Computed values

Formula  System  Theory  Remark  Result
H-terminated Si(001)-(2×1) except at the reaction site  reaction AsH2* + H* → AsH* + H2(g) (elimination from an adsorbed fragment; the group's H leaves with the other site's H) at the two atoms of one dimer (Ge-AsH2 and Ge-H), 2.36 nm² surface cell  rev-vdW-DF2//r2SCAN+rVV10  not checked against measurements; a spin crossing wasn't calculated; its electronic state is in doubt  activation barrier 1.56 eV; overall barrier (largest rise from any state to a later one, desorption included) 1.67 eV
*HCHO → *HCO + *H over Ir(111)  -  non-spin-polarized r2SCAN+rVV10//rev-vdW-DF2  the same calculation in rev-vdW-DF2 missed its lab check; these minima needn't be the lowest  forward barrier from the local minimum just before the transition state 0.080 eV; reverse barrier from the local minimum just after the transition state 0.660 eV
alpha-quartz SiO2  Si-site Ge, total magnetization (μB): 0 for q = 0, 1 for q = -1  HISS  the same atoms are lower as another defect  mass-weighted displacement ΔQ between the charge states (0/-1) 5.70 amu^½ Å; largest displacement of an atom between the charge states (0/-1) 0.76 Å
clean (0001) facet of Ru  1,3-diisopropylimidazol-2-ylidene adsorbed, 1.01 nm² supercell  r2SCAN+rVV10  crowded by its periodic images  change in the cell's dipole moment on adsorption (positive if its positive end points outward) 1.07 e Å; change in work function on adsorption -1.95 eV; zero-point correction to the adsorption energy -0.09 eV; harmonic entropy of adsorption (250 °C, 1 bar) -227 J/(mol K)